{"formula": "RhNbTaTi", "sg": "F-43m", "case": "(110) slab, film thickness 6.7 Å", "xc": "PBEsol", "surface energy [J/m²]": 2.54}
{"formula": "InZnRbAs2", "sg": "C2/m", "case": "(100) slab, film thickness 20.2 Å", "xc": "r2SCAN+D4+SOC", "remark": "doubtful: it includes the strain energy of another functional's geometry", "surface energy [J/m²]": 0.48}
{"formula": "Al2InScN4", "sg": "C2/m", "case": "(010) slab, film thickness 6.1 Å", "xc": "PBEsol", "surface energy [J/m²]": 2.19}
{"formula": "CuAg3", "sg": "P4/mmm", "case": "(110) slab, film thickness 4.0 Å", "xc": "HSE03", "remark": "doubtful: it includes the strain energy of another functional's geometry", "surface energy [J/m²]": 0.93}
{"formula": "CoPt2", "sg": "I4/mmm", "case": "(110) surface, 9.6 Å film", "xc": "PBEsol", "surface energy [J/m²]": 2.52}
{"formula": "VCsCl6", "sg": "C2/m", "case": "(010) slab, film thickness 13.8 Å", "xc": "HSE03", "remark": "doubtful: it includes the strain energy of another functional's geometry", "surface energy [J/m²]": 0.03}
{"formula": "U2Fe2Sn", "sg": "P4/mbm", "case": "(100) surface, 10.8 Å film", "xc": "HSE06", "remark": "doubtful: it includes the strain energy of another functional's geometry", "surface energy [J/m²]": 1.73}
{"formula": "Ga3CuBa", "sg": "I4mm", "case": "(100) slab, film thickness 4.4 Å", "xc": "r2SCAN", "surface energy [J/m²]": 0.83}
{"formula": "Hg3Zn2Te5", "sg": "C2", "case": "(100) surface, 15.0 Å film", "xc": "r2SCAN", "surface energy [J/m²]": 0.41}
{"formula": "In4AlN3P2", "sg": "R3m", "case": "(11-20) surface, 5.5 Å film", "xc": "PET-OMat-S (machine-learned potential)", "surface energy [J/m²]": 0.54}
{"formula": "Cs2PoI6", "sg": "Fm-3m", "case": "(111) slab, film thickness 20.3 Å", "xc": "LDA", "remark": "doubtful: it includes the strain energy of another functional's geometry", "surface energy [J/m²]": 0.08}
{"formula": "NiTe", "sg": "I4/m", "case": "(100) slab, film thickness 13.6 Å", "xc": "r2SCAN", "surface energy [J/m²]": 0.62}